Simulation summary

SnPb4S2Te3 [I4mm], +0.8% biaxial strain in the (001) plane; PET-OMAD-S (machine-learned potential); cell volume per atom: 31 Å^3/atom